Simulation summary

compound	system	theory	remark	result
anatase TiO2 with 2 Y for Ti and 2 interstitial H in 8 formula units	lowest arrangement found, stress-free, space group P1	r2SCAN+rVV10	not checked against measurements; the anatase cell is partly reconstructed	VBM O fraction 0.96; Ti contribution to the conduction band minimum 0.96
(100)-oriented TiO₂/ZrO₂ superlattice in the rutile structure	alternating 2 and 2 cation planes, zero stress, space group Pc	r2SCAN+rVV10	not checked against measurements	VBM O fraction 0.99; Ti contribution to the conduction band minimum 0.90; O contribution to the conduction band minimum 0.06
Ba-doped SrTiO₃ perovskite (1 Ba replacing Sr per 4 f.u.)	(001) film at -2% biaxial strain, space group Cmm2	r2SCAN+rVV10	not checked against measurements; for one orientation of the dopants; its symmetry isn't settled	VBM O fraction 0.99; Ti contribution to the conduction band minimum 0.95
CaHfO₃ perovskite	(111)-oriented film under +2% biaxial strain, space group P21/c	r2SCAN+rVV10	not checked against measurements	VBM O fraction 0.94; VBM Hf fraction 0.05; Hf contribution to the conduction band minimum 0.84; Ca contribution to the conduction band minimum 0.08; O contribution to the conduction band minimum 0.08
anatase TiO2	(100) film at -3% biaxial strain, space group Imma	r2SCAN+rVV10	not checked against measurements; its symmetry isn't settled	VBM O fraction 0.97; Ti contribution to the conduction band minimum 0.98
Be-doped rock-salt MgO (2 Be replacing Mg in 16 formula units)	-2% biaxially strained (111) film, modeled by one quasi-random P1 supercell	r2SCAN+rVV10	not checked against measurements	VBM O fraction 0.97; O contribution to the conduction band minimum 0.50; Mg contribution to the conduction band minimum 0.38; Be contribution to the conduction band minimum 0.12
rutile-structured TiO₂ with Ti-site Si substitution (1 in 16 f.u.)	stress-free, space group Fmmm	r2SCAN+rVV10	not checked against measurements	VBM O fraction 0.97; Ti contribution to the conduction band minimum 0.95
rutile TiO₂ supercell (16 formula units) containing 1 oxygen vacancy and 2 Bi substituting for Ti	most stable of the configurations tested, unstressed, monoclinic Cm	r2SCAN+rVV10	not checked against measurements; the rutile cell can't hold a distortion that may lower it	VBM O fraction 0.62; VBM Bi fraction 0.25; VBM Ti fraction 0.13; Ti contribution to the conduction band minimum 0.89; O contribution to the conduction band minimum 0.06
rutile TiO2 with 2 Al for Ti and 1 O vacancy in 16 formula units	lowest arrangement found, (001) film at -1% biaxial strain, space group Fmm2	r2SCAN+rVV10	not checked against measurements; the rutile cell can't hold a distortion that may lower it	VBM O fraction 0.98; Ti contribution to the conduction band minimum 0.95
Be-doped rock-salt MgO (2 Be replacing Mg in 16 formula units)	(111) film in coherent epitaxy on NbN, one quasi-random atomic arrangement of symmetry P1	r2SCAN+rVV10	not checked against measurements	VBM O fraction 0.98; O contribution to the conduction band minimum 0.50; Mg contribution to the conduction band minimum 0.43; Be contribution to the conduction band minimum 0.07
perovskite SrTiO3 with 1 Hf for Ti in 4 formula units	(001) film at -2% biaxial strain, space group P4	r2SCAN+rVV10	not checked against measurements; for one orientation of the dopants	VBM O fraction 0.97; Ti contribution to the conduction band minimum 0.96
a (100) superlattice of rutile TiO2 and ZrO2	1 and 3 cation planes in turn, stress-free, space group P2	r2SCAN+rVV10	not checked against measurements	VBM O fraction 1; Ti contribution to the conduction band minimum 0.75; Zr contribution to the conduction band minimum 0.16; O contribution to the conduction band minimum 0.10
Be-doped rock-salt MgO (3 Be replacing Mg in 16 formula units)	single quasirandom supercell with P1 symmetry at zero stress	r2SCAN+rVV10	not checked against measurements	VBM O fraction 0.97; O contribution to the conduction band minimum 0.50; Mg contribution to the conduction band minimum 0.34; Be contribution to the conduction band minimum 0.16
Sn-doped SrTiO₃ perovskite (5 Sn replacing Ti per 8 f.u.)	single quasirandom supercell with P1 symmetry at zero stress	r2SCAN+rVV10	not checked against measurements; its symmetry isn't settled	VBM O fraction 0.97; Ti contribution to the conduction band minimum 0.87; O contribution to the conduction band minimum 0.10
perovskite CaTiO₃ supercell of 8 formula units with 2 Ti replaced by Y and 1 O removed	minimum-energy configuration among those examined, symmetry P1, at zero applied stress	r2SCAN+rVV10	not checked against measurements	VBM O fraction 0.94; Ti contribution to the conduction band minimum 0.85; O contribution to the conduction band minimum 0.10
anatase TiO2 with 2 Sc for Ti and 1 W for Ti in 16 formula units	lowest arrangement found, stress-free, space group P-4m2	r2SCAN+rVV10	not checked against measurements; functionals give different space groups	VBM O fraction 0.97; Ti contribution to the conduction band minimum 0.97
(In, H) co-doped anatase TiO₂ (1 In_Ti + 1 H_i in 8 f.u.)	most stable of the configurations tested, unstressed, monoclinic Cm	r2SCAN+rVV10	not checked against measurements	VBM O fraction 0.96; Ti contribution to the conduction band minimum 0.98
Hf-doped SrTiO₃ perovskite (5 Hf replacing Ti per 8 f.u.)	single quasirandom supercell with P1 symmetry at zero stress	r2SCAN+rVV10	not checked against measurements	VBM O fraction 0.97; Ti contribution to the conduction band minimum 0.83; O contribution to the conduction band minimum 0.08; Hf contribution to the conduction band minimum 0.07
magnesium-doped TiO₂ in the rutile phase (1 Mg replacing Ti, 1 Mg interstitial, 8-f.u. cell)	minimum-energy configuration among those examined, symmetry P1, at zero applied stress	r2SCAN+rVV10	not checked against measurements	VBM O fraction 0.97; Ti contribution to the conduction band minimum 0.90; O contribution to the conduction band minimum 0.10
Ti-site co-substituted SrTiO₃ perovskite (1 Y + 1 Ta, 4-f.u. cell)	minimum-energy configuration among those examined, symmetry P1, at zero applied stress	r2SCAN+rVV10	not checked against measurements	VBM O fraction 0.96; Ti contribution to the conduction band minimum 0.86; O contribution to the conduction band minimum 0.11
NaTaO₃ perovskite	Pnma symmetry, no applied stress	r2SCAN+rVV10	not checked against measurements	VBM O fraction 0.98; Ta contribution to the conduction band minimum 0.95; O contribution to the conduction band minimum 0.05
rutile TiO2 with 2 Sc for Ti and 1 O vacancy in 8 formula units	lowest arrangement found, (001) film at +2% biaxial strain, space group Imm2	r2SCAN+rVV10	not checked against measurements	VBM O fraction 0.98; Ti contribution to the conduction band minimum 0.89; O contribution to the conduction band minimum 0.09
anatase-phase TiO₂ with 1 Be substituted for Ti and 1 O atom removed in a cell of 8 formula units	minimum-energy configuration among those examined, symmetry P1, at zero applied stress	r2SCAN+rVV10	not checked against measurements	VBM O fraction 0.93; VBM Ti fraction 0.07; Ti contribution to the conduction band minimum 0.97
rutile TiO2 with 2 Al for Ti and 1 O vacancy in 16 formula units	lowest arrangement found, (110) film clamped to the lattice of SnO2, space group P1	r2SCAN+rVV10	not checked against measurements; the rutile cell can't hold a distortion that may lower it; for one orientation of the dopants	VBM O fraction 0.99; Ti contribution to the conduction band minimum 0.92; O contribution to the conduction band minimum 0.07